Simulation summary

F at the fcc Ir Σ7 (321)[-111] symmetric tilt GB, X_Ir substitutional at the GB, distance to GB plane 1.2 Å, one X atom per 0.83 nm²
functional: r2SCAN
remark: this method missed its lab check
ΔE_seg (bulk Ir substitutional reference, negative = exothermic segregation): -1.17 eV

S at the coincidence-site-lattice interface Ir(111)/bcc Ta(110), substituting on the most compressed Ir site, one solute atom per 0.77 nm², matched at 6:5 surface cells, rotated by 19.5°, Ta strained by 0.8% and -1.3%
functional: r2SCAN
remark: not checked against measurements; an idealized interface, with no sites tried inside the Ta
ΔE_seg (bulk Ir substitutional reference, negative = exothermic segregation): -0.60 eV

interfacial P in the Ir(111)/Ti-TiN(111) coincidence interface (Ti-terminated TiN), Ir-site substitutional solute 1.2 Å off the interface plane, 1 solute per 1.02 nm², 16:13 surface-cell ratio, 13.9° in-plane rotation, TiN under 0.8% and 0.8% strain
functional: r2SCAN
remark: not checked against measurements; an idealized interface, with no sites tried inside the TiN
ΔE_seg (bulk Ir substitutional reference, negative = exothermic segregation): -1.06 eV

Al at the Ir(111)‖3C-SiC(111) coincidence interface, SiC being Si-terminated, area per solute 0.77 nm², supercell with 4:3 surface cells, rotation angle 30°, in-plane strains in SiC of 1.9% and 1.9%
functional: RPBE
remark: not checked against measurements; an idealized interface, with no sites tried inside the SiC
E_seg,min (from a bulk Ir substitutional site, negative if bound): -0.28 eV

interfacial Cl in the Ir(111)/Al2O3(0001) coincidence interface (alpha polymorph of Al2O3, Al-terminated), area per solute 0.77 nm², supercell with 3:1 surface cells, rotation angle 30°, in-plane strains in Al2O3 of -1.1% and -1.1%
functional: r2SCAN
remark: not checked against measurements; an idealized interface, with no sites tried inside the Al2O3; the cell's two interfaces act on each other across the thin layer
E_seg,min (from a bulk Ir substitutional site, negative if bound): -2.17 eV

O at the coincidence interface of Ir(111) with Ti(0001), one solute atom per 1.02 nm², matched at 16:13 surface cells, rotated by 13.9°, Ti strained by 2.7% and 2.7%
functional: r2SCAN
remark: not checked against measurements; an idealized interface, with no sites tried inside the Ti; the interface's composition is only metastable; a lower structure may exist; a lower, rearranged form isn't counted
E_seg,min (from a bulk Ir substitutional site, negative if bound): -6.74 eV

Th solute at the Ir(111)∥BLG coincidence-lattice interface, solute density one per 0.83 nm², 13:16 coincidence cell, 13.9° rotation, graphene strained by -0.5% and -0.5%
functional: rev-vdW-DF2
remark: not checked against measurements; an idealized interface, with no sites tried inside the graphene
E_seg,min (from a bulk Ir substitutional site, negative if bound): -4.53 eV

Al at the coincidence interface of Ir(111) with β-Si3N4(0001), substituting on the most open Ir site, one solute atom per 1.60 nm², matched at 25:3 surface cells, rotated by 30°, Si3N4 strained by 3.2% and 3.2%
functional: r2SCAN
remark: not checked against measurements; an idealized interface, with no sites tried inside the Si3N4
ΔE_seg (bulk Ir substitutional reference, negative = exothermic segregation): -0.53 eV

S at the Ir/SiO2 coincidence phase boundary, (111) plane of Ir against the O-terminated (0001) plane of α-quartz SiO2, lowest-energy interstitial site, 1 solute per 0.83 nm², 13:4 surface-cell coincidence, twist 13.9°, SiO2 strain -0.4% and -0.4%
functional: r2SCAN
remark: not checked against measurements; an idealized interface, with no sites tried inside the SiO2; the partner has distorted
ΔE_seg (bulk Ir substitutional reference, negative = exothermic segregation): -2.97 eV

Si at the Ir/TaN coincidence phase boundary, (111) plane of Ir against the Ta-terminated (0001) plane of WC-type TaN, area per solute 1.02 nm², supercell with 16:13 surface cells, rotation angle 13.9°, in-plane strains in TaN of 2.7% and 2.7%
functional: RPBE
remark: not checked against measurements; an idealized interface, with no sites tried inside the TaN
E_seg,min (from a bulk Ir substitutional site, negative if bound): -0.18 eV

O at the coherent Ir(111)/Ru(0001) interface, areal solute density 1/0.77 nm⁻², commensurate 1:1 surface cells, θ = 0°, ε(Ru) = 0.5%, 0.5%
functional: RPBE
remark: not checked against measurements; an idealized interface, with no sites tried inside the Ru
E_seg,min (from a bulk Ir substitutional site, negative if bound): -0.71 eV